Calculated properties

At the r²SCAN level, cubic AuCa₂As in Fm-3m, #225 shows a rigidity modulus of 33.2 GPa, a Young modulus of 83.2 GPa, a Poisson's ratio of 0.25, a crystal density of 6.20 g/cm³, a K of 56.1 GPa and a universal elastic anisotropy index of 0.86.
At the r²SCAN level, tetragonal Ni₂CoTi in P4/mmm, #123 shows a shortest Ni–Ni bond length of 2.49 Å and a Ti–Co nearest-neighbor distance of 2.49 Å.